Simulation summary

Compound & Space group & Functional & Remark & E$_f$ [eV/atom] \\
\hline
rhombohedral C2 N2 V1 Zr3 & R$\bar{3}$m, No. 166 & MS-B86bl & not the ground state; doubtful: it includes the strain energy of another functional's geometry & -1.05 \\